Simulation summary

Within PBE0-D4//rev-vdW-DF2, gaseous Cd2(C7H14NS2)4 in the saturated vapor over solid Cd2(C7H14NS2)4 (C7H14NS2 has SMILES CC(C)N(C(=S)[S-])C(C)C) (crystal of discrete molecules packed in P21/c, 2 f.u. in the primitive cell) (remark: the same calculation in rev-vdW-DF2 missed its lab check on differences between like compounds; melting and decomposition are ignored; this method overstates metal-organics' vapor pressures, on average over tenfold) is found to have an equilibrium mole fraction at the temperature corresponding to a vapor pressure of 1 mmHg of 7.9e-05.

gaseous AlC4H13N2 in the saturated vapor over solid Al2(C2H7N2)2(Me)4 (C2H7N2 has SMILES CN(C)[NH-]) (hypothetical molecular solid isotypic with the gallium analogue, P-1, Z(primitive) = 1) was studied in PBE0-D4//rev-vdW-DF2 (remark: the same calculation in rev-vdW-DF2 missed its lab check on differences between like compounds; melting and decomposition are ignored; this method overstates metal-organics' vapor pressures, on average over tenfold; a very soft mode may overstate the entropy and pressure), where its equilibrium mole fraction at the temperature corresponding to a vapor pressure of 1 mmHg equals 4.9e-13.

Within PBE0-D4//rev-vdW-DF2, gaseous ErC14H19O in the saturated vapor over solid Er2(OtBu)2(C5H5)4 (molecular crystal, space group P21/c, 2 formula units per primitive cell) (remark: the same calculation in rev-vdW-DF2 missed its lab check on differences between like compounds; melting and decomposition are ignored; this method overstates metal-organics' vapor pressures, on average over tenfold; a very soft mode may overstate the entropy and pressure) is found to have an equilibrium mole fraction at the temperature corresponding to a vapor pressure of 1 mmHg of 0.58.